| crystal | symmetry | system | theory | work function φ [eV] |
|---|---|---|---|---|
| monoclinic nickel germanide (NiGe) | C2/m | (010) facet, terminated by NiGe over NiGe | r²SCAN | 4.81 |
| (101) orthorhombic Zr2Cr4Si5 surface | Ibam | terminated by Si over Zr and Si | r²SCAN | 4.09 |
| (100) tetragonal Ba2Ag3AlSn4 surface | P-4m2 | terminated by BaAg2Sn2 over BaAgAlSn2 | r²SCAN | 3.68 |
| MoCo2B4 | Immm | (011) surface, ending in B over B and Co | r²SCAN | 5.18 |
| Ba3Al5 | P63/mmc | (10-11) surface, ending in Al over Ba | r²SCAN | 1.99 |
| (110) monoclinic Sc3RhC4 surface | C2/m | terminated by C over Sc, C and Sc | r²SCAN | 3.54 |
| (0001) rhombohedral Zr3O surface | R32 | terminated by 3 Zr over O | r²SCAN | 4.28 |
| (001) monoclinic Sr3BiO6 surface | P21/c | terminated by a half-occupied layer of O over O and Sr | r²SCAN | 4.33 |
| Mg2Cu3Si | P63/mmc | (0001) surface, ending in Mg over Si | r²SCAN | 3.84 |
| Mn5GeB2 | I4/mcm | (101) surface, ending in B over Mn and Mn | r²SCAN | 4.36 |
| (111) cubic Sc3GaN surface | Pm-3m | terminated by N over Sc3Ga | r²SCAN | 4.63 |
| Sc4Ir7Si6 | Im-3m | (100) surface, ending in Sc4Ir2 over Si | r²SCAN | 4.20 |